DFT results

LiLa₂AuO₂Se₂ (space group P-4m2) was studied in MACE-MPA-0 (machine-learned potential), where its E_form equals -2.27 eV atom⁻¹.

ScZrInGa (space group P4mm) was studied in TPSS, where its E_form equals -0.51 eV atom⁻¹.